{"formula": "Ca4Zn2Ni3Ru", "sg": "Cm", "xc": "DFT (LDA)", "remark": "doubtful: it includes the strain energy of another functional's geometry", "alloy formation enthalpy from the Immm parent compounds Ca2ZnNi2 and Ca2ZnRu2 [meV per atom]": 15.68}